PBE0 gives Cu₂SiTe₄Zn (P1, #1) a 50th-percentile optical transition energy of 5.174 eV. TASK gives cubic GeTe (Fm-3m, #225) a 50th-percentile optical transition energy of 1.267 eV. PBEsol gives AgGaO2 (Pna21) (+5.4% shear strain between [001] and [010]) a 50th-percentile optical transition energy of 4.022 eV, a strain energy of 2.297 meV/atom and a τ of 1.009 GPa. PBEsol gives hashemite (BaCrO₄) a 50th-percentile optical transition energy of 6.311 eV. PBEsol gives MgZrO3 (Amm2) a 50th-percentile optical transition energy of 7.733 eV. HSE06 gives ordered In₀.₂₅Ga₀.₅Al₀.₂₅Sb (C2, #5) a 50th-percentile optical transition energy of 3.756 eV. r2SCAN predicts that akimotoite (MgO₃Si) (biaxial ε_∥ = -1.5%, (11-20) plane) has a 50th-percentile optical transition energy of 14.57 eV, a strain energy of 6.011 meV/atom and a mean biaxial stress (tension positive) of -7.059 GPa. r2SCAN+D3(BJ) predicts that orthorhombic S₂Si (Ibam, #72) (biaxial ε_∥ = -3%, (010) plane) has a 50th-percentile optical transition energy of 7.863 eV, a strain energy of 9.521 meV/atom and a mean biaxial stress (tension positive) of -2.089 GPa. r2SCAN+rVV10 predicts that lead aluminum tin oxide (PbAl₂SnO₆) (Amm2, #38) has a 50th-percentile optical transition energy of 7.194 eV. Hartree-Fock gives hexagonal MoSi₂ a 50th-percentile optical transition energy of 9.837 eV. MS2 gives calcium bismuth oxide (Ca₅Bi₂O₂) (P4/mmm, #123) (biaxial ε_∥ = +3.6%, (001) plane) a 50th-percentile optical transition energy of 3.551 eV, a strain energy of 22.92 meV/atom and a mean biaxial stress (tension positive) of 3.899 GPa. LDA predicts that stannite Cu₂S₄SiZn has a 50th-percentile optical transition energy of 5.205 eV. r2SCAN predicts that TiGeO4 (I-4) (on the lattice of SiGeO4) has a 50th-percentile optical transition energy of 8.233 eV. HLE16 predicts that barium strontium titanium oxide (Ba₂Sr₄TiO₈) (I4/mmm, #139) has a 50th-percentile optical transition energy of 8.517 eV. r2SCAN predicts that AsO₆SbSr (P312, #149) (applied [1-100]–[0001] shear of +1.5%) has a 50th-percentile optical transition energy of 10.65 eV, a strain energy of 0.444 meV/atom and a τ of 0.689 GPa. HSE06+BSE predicts that Li₉NSe₃ (Pm-3m, #221) has a 50th-percentile optical transition energy of 5.499 eV. r2SCAN predicts that HLiSe (Cc, #9) has a 50th-percentile optical transition energy of 7.680 eV. HSE06+BSE predicts that γ-O₂Te (+2% uniaxial deformation along [001], cell otherwise fixed) has a 50th-percentile optical transition energy of 6.206 eV. MGGAC predicts that chalcopyrite P₂SnZn has a 50th-percentile optical transition energy of 4.972 eV. rev-vdW-DF2 predicts that MoO3-II (P21/m) (-1.5% biaxial strain in the (001) plane) has a 50th-percentile optical transition energy of 5.145 eV, a strain energy of 4.510 meV/atom and a mean biaxial stress (tension positive) of -3.752 GPa. rev-vdW-DF2 gives tin platinum selenide (SnPtSe₄) (C2/m, #12) a 50th-percentile optical transition energy of 2.416 eV. PBEsol gives ordered Lu₂Si₁.₅Ge₀.₅O₇ (R-3m, #166) (remark: doubtful: two programs disagree under PBEsol) a 50th-percentile optical transition energy of 10.21 eV. r2SCAN gives potassium copper selenide (KCuSe) (P6₃/mmc, #194) a 50th-percentile optical transition energy of 4.364 eV. TASK gives Cu₃NbSe₃Te (R3m, #160) a 50th-percentile optical transition energy of 4.694 eV.